Ti2CN [I41/amd], Ca migration by the vacancy mechanism, an ordered alloy, on Ti's site, paired with a vacancy of Ti
functional: optB86b-vdW on r²SCAN geometries
remark: the same calculation in r2SCAN missed its lab check; diffusion in real samples may be far faster
activation energy of diffusion with equilibrium vacancies (against bulk Ti): 10.17 eV

indium gallium oxide (amorphous, 2 In per 1 Ga), In atom (neighbours O at 2.09, 2.11, 2.15, 2.16, 2.24 and 2.34 Å; nearest metal Ga at 3.10 Å), quenched structure 5, no defects
functional: r²SCAN ΔSCF
remark: not checked against measurements; a learned potential made the glass
core-level In 3d binding-energy shift (relative to its element's mean in the defect-free film): -0.30 eV

reaction Al(acac)I2* → Al(acac)I* + I* on Al-terminated NiAl(100), acac: acetylacetonate
functional: optB88-vdW//rev-vdW-DF2
remark: this method puts whole depositions too far uphill
reaction energy (each species adsorbed separately): -0.51 eV

layered hexagonal ZnO alloyed with Be (25% of the cation sublattice), flat layers imposed, epitaxially strained to the (0001) plane of the wurtzite phase at +2% biaxial strain, single Zn36Be12O48 SQS
functional: HSE06 on r²SCAN+rVV10 geometries
remark: not checked against measurements
energy relative to the wurtzite film: 186.6 meV per formula unit

the reaction Hf(CH3O)(MeCp)2(CH3)* + H* → Hf(CH3O)(MeCp)2* + CH4* on Hf/N-terminated HfN(100)
functional: rev-vdW-DF2
remark: this method missed its lab check; the barrier may be far too high, as the path may not begin at the reactant's lowest pose
activation barrier from the separately adsorbed reactants: 2.18 eV

heavily doped ZnSe (F-43m) with 1.56% substitution of Zn by Li ([Li] = 3.4×10²⁰ cm⁻³), periodic dopants in the neutral charge state, lattice vectors of the r2SCAN-relaxed undoped host, spin-orbit effects omitted
functional: TASK on r²SCAN geometries
remark: the same calculation in HSE06 missed its lab check
rise of the absorption edge: 0.182 eV
optical effective mass of the holes: 0.712 m_e
unscreened plasma energy: 0.816 eV

Ge, substitutional B dopant next to a substitutional S dopant (B(Ge)–S(Ge)), at the measured lattice, charge 0, spin 1/2, about Cs symmetry, nucleus: Ge with 4 Ge at 2.44 to 2.45 Å, 3.95 Å from the atom with the most spin
functional: PBEsol on HSE06 geometries
remark: the isotropic part lacks core polarization
isotropic ⁷³Ge hyperfine coupling a: -15.6 MHz
axial ⁷³Ge hyperfine coupling b (A∥ = a + 2b): -1.21 MHz

amorphous Ga-Zn oxide (Ga:Zn = 5:1), O atom (bonded to 3 Ga and 1 Zn; 3.44 Å from the defect) at an O vacancy holding two H (charge 0; as two H on metals; the missing O was bonded to 3 Ga; nearest metals Ga at 1.8 Å, Ga at 2.1 Å, Ga at 2.2 Å, Ga at 3.1 Å and Zn at 3.4 Å)
functional: LAK on r²SCAN geometries
remark: such values missed their lab check; a learned potential made the glass
quadrupole coupling C_Q of ¹⁷O: 1.54 MHz

the gas-phase ligand exchange Rh(EtCp)(chd) + AlH3 → RhH(chd) + AlH2(EtCp), chd: 1,3-cyclohexadiene
functional: ωB97X-D3(BJ)
reaction entropy at 298 K and 1 bar: 53.5 J/(mol K)
zero-point contribution to the reaction enthalpy: 3.8 kJ/mol

Mo(CO)6(g) + 2 SiH3N(CH3)2(g) → MoSi2(s) + 2 CH3NCH2(g) + 6 CO(g) + 4 H2(g)
functional: optB88-vdW//rev-vdW-DF2
remark: this method missed its lab check, putting depositions too far uphill
electronic reaction energy: 6.63 eV
reaction free energy with each gas at 1 bar (200 °C): 0.19 eV
reaction free energy with each gas at 1 bar (300 °C): -0.99 eV
reaction free energy with each gas at 1 bar (400 °C): -2.16 eV

A-La2O3, Al dopant on a La site next to a Hf dopant on a La site (Al(La)–Hf(La)), charge +1, atom: Al with 4 O at 1.77 to 1.81 Å, part of the defect
functional: HSE06 ΔSCF on r²SCAN geometries
remark: such values missed their lab check, which had only other elements
core-level Al 2p binding-energy shift (relative to Al on La's site at charge 0): 0.02 eV

β-Si3N4 (0001) surface without adsorbates, C atom (in C8H12Pt; bonded to 2 H and C, and to Si of the surface) of reacted Pt(MeCp)Me3 (split into C9H15Pt (on N and Si) and H (on N)), adsorbed at an areal density of 0.67/nm²
functional: r²SCAN ΔSCF on r²SCAN+rVV10 geometries
remark: its lab check passed, but had no case like this; the surface is metastable, as it has a lower form; other products may be lower
core-level C 1s binding energy (from the vacuum level of the adsorbate-free surface, calibrated to one measured line): 290.29 eV